Within r2SCAN meta-GGA, monoclinic Bi2Pd3Ba (space group #12) is found to have a G-modulus of 22 GPa and a tensile modulus of 60 GPa.

monoclinic Mg2Ge2As3P (space group #5) was studied in r2SCAN meta-GGA, where its ρ_calc equals 3.90 g/cm^3, its E_hull (compound itself excluded from the hull) equals 12 meV/atom and its cohesive energy (E_coh) equals 3.26 eV/atom.

The (001) surface of Cu2GeSeS2 (space group Cc) was studied in r2SCAN meta-GGA (remark: may be polar), where its surface energy equals 0.41 J m-2.

The (110) surface of orthorhombic Pt2W (space group #71) was studied in RPBE, where its E_ads(H) from RPBE equals -0.33 eV.

Within HSE06 hybrid DFT, Li3BS3 (space group Pnma) is found to have a calculated Eg^dir of 4.18 eV, a ρ_calc of 1.68 g/cm^3 and an E_hull (compound itself excluded from the hull) of 3 meV/atom.

Within r2SCAN meta-GGA, LaAu2Al2 (space group P4/nmm) (face: (1 1 2), rich: Au) is found to have an E_surf of the energetically preferred (112) termination in the Au-rich limit of 1.13 J m-2 and a work function of the most stable (112) termination in the Au-rich limit of 3.88 eV.

chalcopyrite AlAgS2 (space group #122) was studied in HSE06 hybrid DFT, where its calculated band gap equals 3.21 eV. In the lab, it shows a band gap of 3.13 eV (chalcopyrite).

orthorhombic GaHg2CuTe4 (space group #31) was studied in r2SCAN+rVV10, where its E_f equals -0.23 eV/atom.

A neutral S vacancy in Y2PtS (space group Cmcm) was studied in r2SCAN meta-GGA, where its M_tot(with vacancy) − M_tot(pristine) equals 0.00 μB.

Within r2SCAN meta-GGA, interstitial S in Hf5Si3 (space group P63/mcm) is found to have a single-atom sulfur binding energy in the host of 3.48 eV, a V(host + one S atom) − V(host) of 9.2 Å^3 and a change in the cell's net magnetic moment due to a single sulfur interstitial of 0.00 μB.

Within r2SCAN meta-GGA, the (01-18) surface of rhombohedral Zr3YN4 (space group #166) (slab: large) is found to have a r2SCAN-calculated fluorine adsorption energy ΔE_F of -2.705 eV.

Within r2SCAN meta-GGA, spinel In5CuS8 is found to have a cell volume per atom of 22.1 Å3/atom.

Within r2SCAN+rVV10, Ne_i in monoclinic Nb2Te3 (space group #12) (remark: for that concentration alone) is found to have a single-atom neon binding energy in the host of -1.48 eV.

orthorhombic Al9Ir3Pr2 (space group #63) was studied in r2SCAN meta-GGA, where its cell volume per atom equals 17.2 Å3/atom.

Within r2SCAN meta-GGA, tetragonal Al3CuAs2Se2 (space group #115) is found to have a ρ_calc of 4.22 g/cm^3, an E_hull (compound itself excluded from the hull) of 10 meV/atom and a cohesive energy (E_coh) of 3.86 eV/atom.

Within r2SCAN+rVV10, the (211) surface of cubic Sr4GeAs4 (space group #218) (remark: may be polar) is found to have a surface energy of 1.02 J m-2.

Within r2SCAN meta-GGA, interstitial B in Mg2Si (space group Pnma) is found to have a single-atom boron binding energy in the host of -1.39 eV, a V(host + one B atom) − V(host) of 6.6 Å^3 and a change in the cell's net magnetic moment due to a single boron interstitial of 0.00 μB.

orthorhombic YAsTe (space group #62) was studied in r2SCAN+D4, where its calculated band gap equals 0.36 eV.

ErNiIr (space group Imma) was studied in r2SCAN meta-GGA, where its E_f equals -0.75 eV/atom.

monoclinic IrSr2NaO6 (space group #14) was studied in r2SCAN meta-GGA, where its maximum local magnetic moment equals 0.74 μB, its magnetic polarization J equals 0.00 T and its lowest energy among non-FM spin configurations, referenced to FM equals -5 meV per magnetic atom.

The (010) surface of alpha-As2Se3 was studied in r2SCAN+D4, where its ionization energy equals 5.53 eV.

Within r2SCAN meta-GGA, filled β-Mn-type Re2Mo3C is found to have a G-modulus of 47 GPa and a tensile modulus of 136 GPa.

Neutral V_N in tetragonal Zr4ScN4 (space group #87) was studied in r2SCAN meta-GGA, where its M_tot(with vacancy) − M_tot(pristine) equals 0.00 μB.

Within r2SCAN+rVV10, the (011) surface of monoclinic In3LaI6 (space group #14) is found to have a surface energy of 0.17 J m-2.

Within r2SCAN meta-GGA, Co3Ni5 (space group Cmmm) is found to have a bulk modulus B of 218 GPa.

Within r2SCAN meta-GGA, monoclinic Ba3NF3 (space group #11) is found to have an E_f of -2.88 eV/atom.

orthorhombic Cu9Si (space group #65) was studied in r2SCAN meta-GGA, where its G-modulus equals 55 GPa and its tensile modulus equals 148 GPa.

Within r2SCAN+rVV10, the (150) surface of orthorhombic AlZn5La2 (space group #63) is found to have a work function φ of 3.60 eV.

Within r2SCAN meta-GGA, the (010) surface of TlCu2O2 (space group Pbcm) is found to have an ionization energy of 3.72 eV.

The (103) surface of alpha-ThSi2-type LaSi2 was studied in r2SCAN meta-GGA, where its surface energy equals 0.84 J m-2.

Within r2SCAN meta-GGA, cubic V (space group #221) (ISPIN = 1) is found to have an E_f of 0.05 eV/atom.

Within r2SCAN meta-GGA, the (301) surface of tetragonal AuCu8 (space group #139) is found to have a work function φ of 4.90 eV.